[r2SCAN+rVV10] polar orthorhombic (Pca21) ZrO₂ with In on 6.25% of the cation sites and compensating vacancies on 1.56% of the O sites, (111) epitaxial film, biaxial strain of -2%, alloy modelled by one Zr₃₀In₂O₆₃ SQS, spatially uniform switching where the spacer layers turn polar and the polar layers turn into spacers (remark: not checked against measurements): switching barrier = 27.7 meV per formula unit, energy of the reversed state relative to the start, with the dopants left in place = 13.9 meV per formula unit, spontaneous polarization (half the charge switched along c) = 52.5 μC/cm², spontaneous polarization (normal to the film) = 31.3 μC/cm²
[BEEF-vdW on rev-vdW-DF2 geometries] bare m-ZrO₂(001) surface, ordered monolayer of the phosphonic acid C12H27O3P (R-PO(OH)2 → RPO3H* + H*, R = dodecyl, H* on a surface anion), molecular coverage 2.48 nm⁻², 2 per periodic cell (remark: this kind of calculation missed its lab check; such changes were mostly too negative; the surface may rebuild to a lower form; protons moved, so the layer isn't quite the equation's product; includes a rearrangement of the surface): change in work function on coating (the step in the vacuum level, with no band bending) = -1.63 eV
[HSE06-D3(BJ)//r2SCAN+rVV10] clean GaAs(110) surface, reaction Ga(CH3)3(g) → Ga(CH3)2* + CH3* (dissociative adsorption; Ga(CH3)2 goes to the As atom and CH3 to the Al atom) at two bonded surface atoms (bare Al and bare As), slab model with a 1.35 nm² lateral cell (remark: not checked against measurements): reaction energy (from the separated reactants to the product) = -1.91 eV
[r2SCAN+rVV10] SiH2(NHtBu)2 adsorbed on hydroxylated rutile SnO2(110), with 4.7 terminal OH and 4.7 bridging OH per nm², coverage 0.58 per nm², reacted: its Si on 1 O, rearranged, and in the adsorbate 1 Si-H bond opened and 1 N-H bond formed, and in the surface 1 O-H bond opened and 1 O-H bond formed (remark: not checked against measurements; electrons probably enter the slab's conduction band, so it's sensitive to the cell and method; depends on the slab's thickness; other products may be lower): reactive adsorption energy from the gas (negative if exothermic) = -2.09 eV
[r2SCAN+rVV10] bare silicon (001) wafer surface, 2×1 reconstructed, reaction H2S(g) → SH* + H* (dissociative adsorption) at facing atoms of two dimer rows (bare Si and bare Si), slab model with a 2.36 nm² lateral cell (remark: a state with two lone dangling bonds may have a lower, spin-polarized form): zero-point correction to the reaction energy (from the separated reactants to the product) = 0.08 eV
[HSE06 ΔSCF on r2SCAN geometries] amorphous ternary oxide containing indium and zinc in a mole ratio of 5 to 1, In atom (neighbours O at 2.11, 2.12, 2.17, 2.24 and 2.39 Å; H at 1.81 Å; nearest metal In at 3.29 Å; 1.81 Å from the defect) at interstitial H (charge -1; as H on metal; nearest metals In at 1.8 Å, In at 2.1 Å, In at 2.8 Å, In at 3.1 Å and In at 3.2 Å) (remark: not checked against measurements; a learned potential made the glass; usually not the lowest form at this charge; without the cell's charged background, about 0.2 eV higher per unit of positive charge): core-level In 3d binding-energy shift (relative to its element's mean in the defect-free film) = -0.39 eV
[RPBE//rev-vdW-DF2] reaction Ir(cod)(Cp)* → Ir(cyclo[CCH2CH2CHCHCH2CH2CH])(Cp)* + H* on Ir(111) precovered with 5.6 NH per nm², 1.61 nm² cell, cod: 1,5-cyclooctadiene (remark: the layer has a lower arrangement that the search missed; the layer rearranges into a higher form than its reference, and a lower one may exist; the search may have missed a lower arrangement of the layer; the reactant is unbound in this method, so this means little): activation barrier from the adsorbed reactant = 2.09 eV
[HSE06 on r2SCAN geometries] substitutionally Ce-doped Zn₂SnO₄ (P₄₁₂₂) (6.25% of Zn sites, 1.5×10²¹ cm⁻³), neutral impurity under periodic boundary conditions, site surrounded by 4 O, site-symmetry group 2, cell held at the undoped r2SCAN lattice, without spin-orbit coupling (remark: not checked against measurements): theoretical mean energy of the majority-spin impurity band in the gap (above the valence band edge) = 2.23 eV, theoretical bottom of the majority-spin impurity band in the gap (above the valence band edge) = 2.23 eV, theoretical top of the majority-spin impurity band in the gap (above the valence band edge) = 2.24 eV, filling of the majority-spin impurity band in the gap = 100 %, share on Ce of the majority-spin impurity band in the gap = 98 %, share on Ce's neighbors of the majority-spin impurity band in the gap = 1 %
[HSE06 hybrid DFT] zinc-blende boron nitride, O-Si pair (O_N–Si_B), charge-state-specific ground-state geometry (remark: not checked against measurements): change in formation energy at a hydrostatic volume change of -1.5% (charge 0) = 343 meV, change in formation energy at a hydrostatic volume change of +1.5% (charge 0) = -336 meV, change in formation energy at -2% biaxial strain in the (001) plane in the most favourable orientation (charge 0) = 214 meV, change in formation energy at +2% biaxial strain in the (001) plane in the most favourable orientation (charge 0) = -921 meV, change in formation energy at -1% strain under uniaxial stress along [110] in the most favourable orientation (charge 0) = -14 meV, change in formation energy at +1% strain under uniaxial stress along [110] in the most favourable orientation (charge 0) = -312 meV
[HSE06 on r2SCAN geometries] a-In–Ga–Zn–O with cation ratio In:Ga:Zn = 2:3:1, In atom (bonded to 6 O and 1 H; to 6 O without the defect; 2.06 Å from the defect) at an O vacancy holding one H (charge +1; as H on metal; the missing O was bonded to 3 In and 1 Ga; nearest metals In at 2.3 Å, In at 2.4 Å, Ga at 2.4 Å, In at 2.5 Å and Ga at 2.8 Å) (remark: such values missed their lab check, which had only other elements; a learned potential made the glass): quadrupole coupling C_Q of ¹¹⁵In = -189 MHz
[rev-vdW-DF2//r2SCAN+rVV10] Rh(111) slab, initially bare, with Br surface coverage of 4.0 atoms per square nanometre, periodic surface cell, 0.75 nm² in area (remark: r2SCAN+rVV10 missed its lab check on level shifts; r2SCAN+rVV10's magnetism here may be an artefact): work function = 4.88 eV, change in work function from the unmodified surface = -0.56 eV
[DFT (PBEsol)] rutile TiO2 with 3 Sb for Ti and 1 Li for Ti in 16 formula units, lowest arrangement found, stress-free, space group C2, the ideal rutile cell's axes a ≤ b (remark: not checked against measurements; the rutile cell can't hold a distortion that may lower it; its symmetry isn't settled): lattice constant a = 4.623 Å, lattice constant b = 4.626 Å, lattice constant c = 2.983 Å, volume per formula unit = 31.89 Å³, largest deviation of a cell angle from 90° = 0.4 degrees